With rev-vdW-DF2, we obtain for SiH₂Br₂/MoSi₂(110) (tetragonal phase, Mo/Si-terminated) (remark: a pose with a barely broken bond is lower; some starts fell apart, so it may be short-lived) a nearest surface Mo distance from adsorbate Si of 2.47 Å, a nearest surface Mo distance from adsorbate H of 1.80 Å, a nearest surface Mo distance from adsorbate Br of 2.69 Å, a maximum Br-Si bond length within the adsorbate of 2.61 Å and a maximum Si-H bond length within the adsorbate of 1.79 Å. With rev-vdW-DF2, we obtain for SiH2 adsorbed on Mo(111) a nearest surface Mo distance from adsorbate Si of 2.50 Å, a nearest surface Mo distance from adsorbate H of 1.94 Å and an internal Si-H bond length of the adsorbate of 1.66 Å. With rev-vdW-DF2, we obtain for SiF₂ on the Si-terminated (110) surface of Mo₃Si a nearest surface Mo distance from adsorbate Si of 2.43 Å, a shortest Si-Si bond length at the adsorbate/surface interface of 2.50 Å and an internal F-Si bond length of the adsorbate of 1.62 Å.